Simulation summary

GGA-PBEsol gives LiNa2CuS2 (lithium sodium copper sulfide) in P-6m2 an incompressibility of 43 GPa. MACE-MPA-0 (machine-learned potential) gives GeSiO4 in Cmmm a mean atomic volume of 8.9 A^3/atom. GGA-PBE predicts that ScKPBr in R3m has a static k value of 14.2. GGA-PBE gives B20 NiSi (uniaxially strained by +3.6% along [111]) a calculated band gap of 0.00 eV. In experiments on unstrained NiSi (Pnma), the band gap is 0 eV (metallic, no gap). PET-OMat-S (machine-learned potential) predicts that Ag3Cu4Al5 intermetallic in Cmm2 (pressurized to 10 GPa) has a mean atomic volume of 14.2 A^3/atom. r²SCAN predicts that C4Si in R-3m has a mean atomic volume of 7.6 A^3/atom. GGA-PBEsol predicts that tetragonal MoGe2 (+1% (001) biaxial strain, out-of-plane dimension fixed) has a minimum optical phonon frequency ω_min at the Γ point (imaginary modes negative) of 184.1 1/cm. r²SCAN predicts that HgAsNI2 in Amm2 (with the lattice vectors of HgPNI2) has a calculated band gap of 1.31 eV. GGA-PBEsol gives SnHfGe2O8 in Cmm2 (under biaxial strain of +2.25% in the (001) plane) a strain energy E_s of 10.55 meV per atom and a mean in-plane stress σ_∥ (positive = tensile) of 6.987 GPa. PBE0@PBE gives Pb2SnSe4 in Ama2 (on the lattice of Pb2SnS4) a calculated smallest direct gap of 2.375 eV. WC predicts that TaW intermetallic in Cmmm has a D(E) averaged from about 0.2 eV below to about 0.2 eV above E_F of 0.757 states/eV per atom and an average Fermi velocity of 6.317 10⁵ m/s. PET-OMat-S (machine-learned potential) gives InBAsSb in R3m (remark: without LO-TO splitting) a highest optical phonon frequency at Γ of 656 1/cm. r²SCAN predicts that HfZrVN3 (hafnium zirconium vanadium nitride) in P3m1 (under biaxial strain of -1.6% in the (0001) plane) (remark: doubtful) has a strain along the (0001) plane normal of 1.469 %. HSE06@PBE gives Zn4S3Se in Pm a calculated smallest direct gap of 2.990 eV. PW91 gives moissanite-6H (SiC) (P63mc before relaxation) a calculated band gap of 2.06 eV. When SiC (P63mc) is measured, the band gap is 2.86 eV (α (mainly 6H), 298 K). GGA-PBEsol gives a sheet of ReSSe a D(E) averaged from about 0.2 eV below to about 0.2 eV above E_F of 0.536 states/eV per atom and a mean 2D Young's modulus of 133.0 N/m.